## strontium bromide (100) (Pnma, #62), 17.3 Å thick film
PET-OMat-S (machine-learned potential) results
surface energy: 0.09 J m-2

## CoF2 (P42/mnm), (001) surface, 8.0 Å film
MACE-MPA-0 (machine-learned potential) results
surface energy: 0.76 J m-2

## elpasolite cesium lithium yttrium chloride, Rb_Cs defect, 1 out of 8
PBEsol+SOC results
remark: doubtful: it includes the strain energy of another functional's geometry
substitution energy: 0.22 eV

## K2PtC2 (P-3m1)
TPSS results
remark: doubtful: it includes the strain energy of another functional's geometry
formation energy: -0.12 eV/atom

## ordered In0.5Al0.5N (P3m1, #156), Ga_Al defect (site 1 of 3), 1 out of 9
PET-OMat-S+D3(BJ) (machine-learned potential) results
substitution energy: 1.67 eV

## KTlI2 (P4/mmm, #123), neutral Cu_i defect, vs. pure elements, 32 atoms/cell
MACE-MPA-0 (machine-learned potential) results
formation enthalpy: 0.90 eV

## antimony arsenide (11-20) (R3m, #160), 6.1 Å thick film
AM05 results
ionization potential (IP): 4.77 eV

## ordered TaMoAs0.5P1.5 (Cm, #8)
PET-OMat-S (machine-learned potential) results
volume per atom: 15.7 Å3/atom